amorphous InGaZnO4 (cooled at 3 K/ps), In atom (bonded to 5 O; to 6 O without the defect; 2.52 Å from the defect) at interstitial H (charge -1; as a hydroxyl; nearest metals Ga at 2.4 Å, In at 2.5 Å, In at 2.8 Å, In at 3.2 Å and Zn at 3.3 Å) by HSE06 on r2SCAN geometries (remark: such values missed their lab check, which had only other elements; a learned potential made the glass; it may ionize in a larger cell; metals trap two of the electrons, and in HSE06 such forms are almost never as stable as charge +1; includes a lasting rearrangement of the glass) => ¹¹⁵In quadrupolar coupling constant C_Q -220 MHz